We ran r2SCAN meta-GGA on CoTl on amorphous HfO2 (remark: a learned potential made the glass; this method failed a lab check: effective work function on HfO₂) and found that its effective gate work function φm,eff is 3.946 eV.
We ran r2SCAN meta-GGA on Ir3In on amorphous ZrO2 (remark: a learned potential made the glass; this method failed a lab check: effective work function on HfO₂) and found that its effective gate work function φm,eff is 4.269 eV.